Computed values

- HNMe2 adsorbed on α-quartz SiO2(0001) with 9.7 geminal silanols per nm², coverage 0.70 per nm², intact: HSE06-D3//r²SCAN+rVV10 (remark: the same calculation in r2SCAN+rVV10 missed its lab check) adsorption energy, defined as E(adsorbate/surface) − E(surface) − E(free adsorbate) -0.79 eV
- HfCl4 adsorbed on H-terminated Si(110), with one H on each top Si atom, non-dissociative adsorption, θ = 0.80 nm⁻²: RPA@PBEsol//r²SCAN+rVV10 (remark: not checked against measurements) adsorption energy, defined as E(adsorbate/surface) − E(surface) − E(free adsorbate) -0.31 eV
- Mo(C6H6)2 on amorphous HfO2 with 6.7 OH/nm², non-dissociative adsorption, θ = 0.84 nm⁻²: rev-vdW-DF2//r²SCAN+rVV10 (remark: not checked against measurements; one small patch, and a learned potential made the glass) adsorption energy, defined as E(adsorbate/surface) − E(surface) − E(free adsorbate) -0.95 eV
- MoCl5 adsorbed on hydroxylated α-Al2O3(0001), with 15.3 bridging OH per nm², coverage 0.73 per nm², intact: ωB97M-V//r²SCAN+rVV10 (remark: not checked against measurements; at best metastable, as a reacted form is lower in r2SCAN+rVV10; a bond of the surface opens) adsorption energy, defined as E(adsorbate/surface) − E(surface) − E(free adsorbate) -1.05 eV
- HF on H-covered Ru(0001) (θ_H = 1 ML, fcc hollows), non-dissociative adsorption, θ = 0.99 nm⁻²: RPA@PBEsol//r²SCAN+rVV10 (remark: not checked against measurements) adsorption energy, defined as E(adsorbate/surface) − E(surface) − E(free adsorbate) -0.06 eV